crystal, space group, system, theory, "share of κ_lat due to interband phonon tunnelling at room temperature (r2SCAN, Boltzmann equation, mass substitution on one element) [%]", r2SCAN BTE 4ph share of heat-carrying phonon scattering at room temperature with mass substitution on one element [%], "mean free path Λ_50 at which the normalized cumulative κ_lat reaches 0.5 (r²SCAN BTE, one element's mass modified, T = 300 K) [nm]", r2SCAN phonon thermal conductivity in the a direction at room temperature from Boltzmann transport theory with one element's mass artificially altered [W/mK], "κ_l,b (300 K, BTE, r2SCAN, mass substitution on one element) [W/mK]", r²SCAN Boltzmann transport lattice thermal conductivity κ_lat along c at room temperature with an artificial mass for one element [W/mK]
BiCa2O6Ta, "P2_1, No. 4", "temperature: 300, mass of: Bi, mass: 138.9", "Boltzmann equation in r²SCAN, with Bi's mass set to 138.9", 25.43, 13.7, 27.2, 2.31, 2.12, 2.21